hydrogenated amorphous silicon carbonitride (SiCN:H) with 39% H (modelled as Si36N22C28H54), reaction Si-CH3 + HCl → Si-Cl + CH4 of one molecule with one Si-CH3 bond, at one 1.87 Å bond picked as typical, with the attacked Si bonded to 4 C, and the leaving C to 3 H and 1 Si at angles of 111°, 111° and 112° to the bond
functional: rev-vdW-DF2 on r2SCAN+rVV10 geometries
remark: not checked against measurements; the glass is a bond-switching model
E(pre-reaction complex) − E(empty glass) − E(free molecule): -0.60 eV

organosilicate glass (SiCOH) in porous form (methyl:Si = 2:3, cell formula Si27C18O45H54), reaction Si-O + HBr → Si-Br + H-O of one molecule with one Si-O bond, single typical site: bond length 1.62 Å, Si under attack with 4 O neighbors, departing O with 2 Si neighbors and a bond angle of 141°
functional: r2SCAN+rVV10
remark: not checked against measurements; the glass is a bond-switching model
E(pre-reaction complex) − E(empty glass) − E(free molecule): -0.34 eV